DFT results

According to LAK on r2SCAN geometries, a Ga atom (bonded to 4 O; to 5 O without the defect; 2.55 Å from the defect) at an O vacancy (charge +2; the missing O was bonded to 2 Ga and 1 Zn; nearest metals Zn at 1.7 Å, Ga at 2.2 Å, Ga at 2.6 Å, Ga at 3.1 Å and Zn at 3.1 Å) in non-crystalline Ga-Zn oxide of metal composition Ga:Zn = 2:1 (remark: such values missed their lab check; a learned potential made the glass; includes a lasting rearrangement of the glass) has a C_Q (e²qQ/h) of ⁷¹Ga of 21.6 MHz.
According to HSE06 on r2SCAN geometries, a Ga atom (bonded to 5 O; 2.98 Å from the defect) at interstitial H (charge -1; as H on metal; nearest metals Ga at 1.6 Å, Zn at 1.8 Å, Ga at 2.8 Å, Ga at 2.9 Å and Ga at 3.0 Å) in amorphous In-Ga-Zn-O (In:Ga:Zn = 1:4:1) (remark: such values missed their lab check; a learned potential made the glass; usually not the lowest form at this charge) has a C_Q (e²qQ/h) of ⁷¹Ga of -9.1 MHz.
According to LAK on r2SCAN geometries, a Ga atom (bonded to 4 O; 3.68 Å from the defect) at an O vacancy holding one H (charge +1; as H on metal; the missing O was bonded to 1 In and 2 Ga; nearest metals Ga at 1.9 Å, Ga at 2.1 Å, In at 2.2 Å, Ga at 3.6 Å and Ga at 3.6 Å) in non-crystalline In-Ga oxide of metal composition In:Ga = 1:5 (remark: such values missed their lab check; a learned potential made the glass) has a C_Q (e²qQ/h) of ⁷¹Ga of 12.7 MHz.
According to LAK on r2SCAN geometries, a Ga atom (bonded to 5 O at 1.90 to 2.02 Å) in amorphous Ga₂O₃ (a-Ga₂O₃) (defect-free quenched configuration #7) (remark: such values missed their lab check; a learned potential made the glass) has a C_Q (e²qQ/h) of ⁷¹Ga of 13.5 MHz.